First-principles data

V-phase Sc2AlSi2, (100) surface plane, 19.6 Å thick film / r²SCAN / specific surface energy 1.54 J m-2
TaRuFeAl [F-43m], (110) surface, 12.7 Å film / r2SCAN+rVV10 (remark: doubtful: the cells may be in different spin or electronic states, so their differences needn't come from the stated change) / specific surface energy 3.35 J m-2